Simulation summary

β-Mn-type Al₂Mo₃C, (001) surface, film thickness 5.1 Å by PBEsol -> surface energy 2.77 J m⁻²
FeIr2Rh (space group I-4m2), (100) surface, 3.8 Å film by r2SCAN -> workfunction 4.61 eV
Al₃Ti₂Zr₃ (space group #5) by MACE-MPA-0 (machine-learned potential) -> ΔHf -0.31 eV atom⁻¹
ordered Mg₀.₄Cd₀.₆Se₀.₆Te₀.₄ (space group #8), neutral tellurium vacancy (V_{Te}) (next to 1 Cd and 3 Mg), supercell of 30 atoms by PBEsol0 -> calculated max. energy gap near EF 1.544 eV, calculated electronic gap between occupied and empty levels 1.544 eV